Simulation summary

| Compound | System | Method | Remark | Result |
|---|---|---|---|---|
| O-terminated TiN(111) (a complete O layer on the sites of the next N layer, H on a third of the O) carrying the product of O-H* + MoOCl4 → O-MoOCl3* + HCl | H2 adsorbed, 0.93 nm² surface unit cell | transition-state theory on optB88-vdW//r²SCAN+rVV10 | not checked against measurements; the precursor's own reaction is doubtful | Arrhenius activation energy of molecular desorption (250 °C) 0.02 eV; log10 of the rate constant of molecular desorption in s⁻¹ (150 °C) 12.4; log10 of the rate constant of molecular desorption in s⁻¹ (250 °C) 12.5; log10 of the rate constant of molecular desorption in s⁻¹ (350 °C) 12.5; log10 of the rate constant of molecular desorption in s⁻¹ (450 °C) 12.5 |
| amorphous HfO2 surface bearing 6.7 OH groups per nm² | reaction C2H5S2* → C2H4S + S* + H* at a full inhibitor layer of 1,2-ethanedithiol (bound by ethanedithiol + OH* → C2H5S2* + H2O; 3.3 per nm²), 1.19 nm² surface unit cell | transition-state theory on r²SCAN+rVV10 | this method missed its lab check on layers' densities and losses; one patch of a glass that a learned potential made; the loss may only thin the layer; with estimated vibrations | log10 of the net rate per site in s⁻¹, ignoring competing reactions (150 °C) -11.8; log10 of the net rate per site in s⁻¹, ignoring competing reactions (250 °C) -7.0; log10 of the net rate per site in s⁻¹, ignoring competing reactions (350 °C) -3.7; log10 of the net rate per site in s⁻¹, ignoring competing reactions (450 °C) -1.3 |
| bare W(110) slab | reaction Hf(MeCp)2Me(OMe) → C14H19HfO* + H* (by C-H scission; Hf(MeCp)2Me(OMe) = methoxo(methyl)bis(methylcyclopentadienyl)hafnium) at a full inhibitor layer of aniline (bound by aniline → C6H6N* + ½ H2; 2.7 per nm²), in-plane cell area 1.48 nm², pressure of the gas 10 Pa | transition-state theory on optB88-vdW//r²SCAN+rVV10 | not checked against measurements; assumes that the H is carried off; with estimated vibrations | log10 of the net rate per site in s⁻¹, ignoring competing reactions (150 °C) -1.6; log10 of the net rate per site in s⁻¹, ignoring competing reactions (250 °C) -2.2; log10 of the net rate per site in s⁻¹, ignoring competing reactions (350 °C) -2.5 |